formula, symmetry, case, theory, remark, result
FeSi, Pm-3m, -2% biaxial strain in the (110) plane, hybrid DFT (HSE06), -, lowest optical phonon at the zone centre (negative if imaginary) 296.8 cm⁻¹
Hf2CrIn, P4/mmm, +2.4% uniaxial strain along [100], DFT (r2SCAN), "doubtful: differences from other cells or methods may come from unequal k-meshes, smearings or other settings", lowest optical phonon at the zone centre (negative if imaginary) 82.46 cm⁻¹
ordered BeS0.5Se0.5, "I-42d, no. 122", 16 GPa, DFT (PBEsol), -, lowest optical phonon at the zone centre (negative if imaginary) 150.8 cm⁻¹; mean electronic relative permittivity 6.090; long-wavelength refractive index (mean over directions) 2.468; birefringence (extraordinary less ordinary index) 0.001
ordered Rb0.5Cs0.5PbAs, "C2/m, no. 12", -, hybrid DFT (HSE06), -, lowest optical phonon at the zone centre (negative if imaginary) 30.20 cm⁻¹
MgLaPt2P2, "P-3m1, no. 164", -, HSEsol, -, lowest optical phonon at the zone centre (negative if imaginary) -28.20 cm⁻¹
ordered Cd0.25Hg0.5Zn0.25S, "Cm, no. 8", under uniaxial strain of -1.5% in the [100] direction, hybrid DFT (HSE06), -, lowest optical phonon at the zone centre (negative if imaginary) 25.87 cm⁻¹
wolframite InTaO4, P2/c, +0.5% biaxial strain in the (001) plane, HSE12s, -, lowest optical phonon at the zone centre (negative if imaginary) 113.1 cm⁻¹
LuNbO4, "P2_1/c, no. 14", -, SevenNet-0 (machine-learned potential), -, lowest optical phonon at the zone centre (negative if imaginary) -135.9 cm⁻¹